La6AsP3Se2 (space group No. 5)
functional: optB88-vdW
D(E) averaged from about 0.4 eV below to about 0.4 eV above EF: 0.366 states/eV per atom

intermetallic Ta4Ni5Ir3 (space group No. 12)
functional: HSEsol
D(E) averaged from about 0.4 eV below to about 0.4 eV above EF: 0.562 states/eV per atom
enthalpy of mixing ΔH_mix from the Cmmm end members TaIr2 and TaNi2: 13.47 meV/atom

LaTi2AlC (lanthanum titanium aluminum carbide) (space group No. 123)
functional: DFT-HSE06
D(E) averaged from about 0.4 eV below to about 0.4 eV above EF: 0.687 states/eV per atom
highest Γ-point phonon frequency of the simulation cell: 578.9 cm⁻¹

intermetallic HfTaPd10 (space group No. 12)
functional: DFT-HSE06
D(E) averaged from about 0.4 eV below to about 0.4 eV above EF: 0.296 states/eV per atom
enthalpy of mixing ΔH_mix from the Cmmm end members TaPd5 and HfPd5: -1.497 meV/atom

intermetallic AuAgIn3Sn (space group No. 25)
functional: HISS
D(E) averaged from about 0.4 eV below to about 0.4 eV above EF: 0.319 states/eV per atom

Ca2PtNiN (calcium platinum nickel nitride) (space group No. 123)
functional: DFT (LDA)
D(E) averaged from about 0.4 eV below to about 0.4 eV above EF: 0.396 states/eV per atom

W3Te4 (tungsten telluride) (space group No. 176), -1.5% uniaxial strain along [1-100]
functional: DFT-PBEsol
D(E) averaged from about 0.4 eV below to about 0.4 eV above EF: 0.568 states/eV per atom
strain energy Es: 1.632 meV/atom
uniaxial stress (tension positive): -1.527 GPa

intermetallic Mo2PdIr5 (space group No. 38)
functional: DFT-HSE06
D(E) averaged from about 0.4 eV below to about 0.4 eV above EF: 0.528 states/eV per atom
highest Γ-point phonon frequency of the simulation cell: 223.3 cm⁻¹
enthalpy of mixing ΔH_mix from the P63/mmc end members MoIr3 and MoPd3: 57.70 meV/atom